| Crystal | Space group | System | Theory | Remark | Result |
|---|---|---|---|---|---|
| antipolar Pbca-ZrO2 with 3.12% of the host cations replaced by magnesium and 3.12% by tungsten | - | relaxed lattice parameters and positions (zero stress), one Zr30MgWO64 SQS, no configurational averaging | r2SCAN+rVV10 | - | effective CN of O 3.4; mean interatomic distance from O to its bonded neighbors 2.136 angstrom |
| HfZrO4 | Pc, #7 | defect pair of a substitutional W impurity at the Hf site and H in an interstitial position, polar orthorhombic phase, Hf and Zr in alternate (001) planes, charge -2, spin 1/2, about C1 symmetry, nucleus: Zr with 7 O at 2.05 to 2.22 Å, 3.44 Å from the atom with the most spin | PBEsol on HSE06 geometries | not checked against measurements | ⁹¹Zr quadrupole coupling constant CQ -14.7 MHz |
| protonolysis reaction Ti(CH3)Cl3 + CH3CH(CH3)OH → Ti(CH3CH(CH3)O)Cl3 + CH4 in the gas phase | - | - | CCSD(T)//ωB97X-D3(BJ) | the same calculation in ωB97M-V missed its lab check on activation energies; its basis overbinds saddles with such heavy atoms, so the barrier is probably too low | enthalpic barrier at 298 K from infinitely separated reactants along the singlet reaction path 26.4 kJ mol⁻¹ |
| 2H-WS2 (P63/mmc) with Cl on 2.08% of the S sites (7.7×10²⁰ cm⁻³) | - | bulk layered crystal, periodic array of neutral dopants, at the undoped r2SCAN+rVV10 lattice, a competing form, site symmetry m | r2SCAN+rVV10 | not checked against measurements | relative energy ΔE with respect to the lowest-energy configuration of site symmetry 3m -0.02 eV; mean radius R1 of the first coordination shell of Cl 2.593 angstrom; d_min(Cl–NN) 2.488 angstrom; longest Cl nearest-neighbor bond length 2.803 angstrom; off-centre displacement of chlorine 0.27 angstrom; mag. moment/dopant 1 μ_B |
| hydroxylated rutile SnO2(110) with terminal OH at 4.7 nm⁻² and bridging OH at 4.7 nm⁻² | - | reaction O-Sn(NMe2)3* → O-Sn(NMe2)(NMeCH2)* + HNMe2 (hydrogen transfer between ligands; following O-H* + Sn(NMe2)4 → O-Sn(NMe2)3* + HNMe2; the grafted Sn is bonded to one O and one OH of the surface), 1.29 nm² simulation cell | HSE06-D3(BJ)//r2SCAN+rVV10 | not checked against measurements; a structure isn't fully relaxed; sensitive to the slab's thickness; the starting surface has a lower form | reaction energy including product desorption, at the best site found 1.97 eV |
| Ge–Ge bond-breaking reaction between water and GeH(OH)2-GeH3 (a cluster representing germanium) under aqueous conditions with NH3 as the assisting species | - | explicit solvation by 3 further H2O, 1 mol dm⁻³ etchant, by an associative mechanism | ωB97M-V/SMD//B3LYP-D4 | this method missed its lab check; ωB97M-V's barriers for Ge and SiGe are far above those from measured etch rates | largest free energy barrier at 25 °C measured from the reactants or any preceding minimum 107.7 kJ mol⁻¹; log10 of the Eyring rate constant per bond (s⁻¹) at 25 °C and 1 M etchant -6.1; log_10 of the per-bond second-order Eyring rate constant (M⁻¹ s⁻¹) at 25 °C in the dilute limit -6.1 |
| the gas-phase protolysis SnClI + HI → SnI2 + HCl | - | - | transition-state theory with Eckart tunneling on ωB97M-V//ωB97X-D3(BJ) | this method missed its lab check on rates; overstated, as the saddle lies below the reactants | log10 k_HPL at 100 °C (k in cm³/molecule/s) -13.4; log10 k_HPL at 200 °C (k in cm³/molecule/s) -13.4; log10 k_HPL at 300 °C (k in cm³/molecule/s) -13.4; log10 k_HPL at 400 °C (k in cm³/molecule/s) -13.4 |
| a-GaZnO (Ga:Zn = 5:1) | - | Ga atom (neighbours O at 1.87, 1.88, 1.90, 1.95 and 2.25 Å; nearest metal Ga at 2.89 Å; 2.99 Å from the defect) at an O vacancy with one H 2.9 Å away (charge 0; as H on metal; the missing O was bonded to 3 Ga; the metals nearest to the vacant site are Ga at 1.7 Å, Ga at 1.8 Å, Ga at 2.2 Å, Ga at 3.4 Å and Ga at 3.4 Å) | LAK on r2SCAN geometries | not checked against measurements; a learned potential made the glass; the isotropic part lacks core polarization; this form is never the stable one in HSE06 | Fermi contact term of the ⁶⁹Ga nucleus 85.8 MHz; smallest-magnitude principal value of the ⁶⁹Ga hyperfine tensor 81.6 MHz; ⁶⁹Ga hyperfine principal value (intermediate in magnitude) 81.9 MHz; ⁶⁹Ga hyperfine tensor eigenvalue of greatest magnitude 94.0 MHz |
| amorphous In-Ga-Zn oxide (In:Ga:Zn = 2:1:1) | - | Zn atom (bonded to 6 O; 3.72 Å from the defect) at an O vacancy with one H 2.2 Å away (charge -1; as H on metal; the missing O was bonded to 1 In and 2 Ga; the metals nearest to the vacant site are Ga at 1.0 Å, Ga at 1.8 Å, In at 2.7 Å, In at 3.0 Å and Zn at 3.4 Å) | r2SCAN | such values missed their lab check; a learned potential made the glass; metals trap two of the electrons, and in HSE06 such forms are almost never as stable as charge +1 | C_Q(⁶⁷Zn) 14.2 MHz; ηQ 0.30 |
| loss of one H atom from adsorbed SiHF3 to the Rh(100) surface, leaving SiF3* and H* | - | - | RPBE//rev-vdW-DF2 | it probably has a faster way to split; no saddle was found on the path; the top lies below the separated reactants or products | peak energy of the proposed reaction pathway with respect to the gaseous reactant 0.09 eV |
| bimolecular gas-phase abstraction step F + SiH3N(CH3)2 → SiH2N(CH3)2 + HF | - | - | PBE0-D3(BJ) on a saddle from the learned potential OrbMol-v2 | not checked against measurements; DFT didn't confirm this saddle | electronic energy of the doublet transition state relative to the separated reactants -10.4 kJ mol⁻¹ |
| third transition state in the aqueous cleavage of the Si-N bond of Si(OH)3-NHSi(NH2)3 (a cluster model of silicon nitride) by HF with H3O⁺ | - | 3 further explicit waters, etchant at 1 mol/L, its parts already together, associative path; at this point: Si-N breaks | ωB97M-V/SMD//B3LYP-D4 | - | Si-N Wiberg bond order (bond to the leaving group) 0.23; charge of the central Si in Knizia's intrinsic atomic orbital scheme 1.93 e; intrinsic atomic orbital (IAO) charge of the departing nitrogen -0.98 e |